Q: What does PBE0-1/3 give for pseudocubic Si3P4 (P-43m)?
A: The computed band-gap energy is 2.18 eV.

Task: estimate the ωB97X result for Mg₂Zn₂S₃Se (P3m1).
Answer: cell volume per atom 22.1 Å3/atom

Q: What does DFT-PBEsol give for CuPt-ordered InAlP2 (R3m) (at 6 GPa)?
A: The cell volume per atom is 21.3 Å3/atom.

Q: What does LAK give for InTiAl2Sb4 (I-4)?
A: The magnetic moment per atom is 0.12 μB/atom.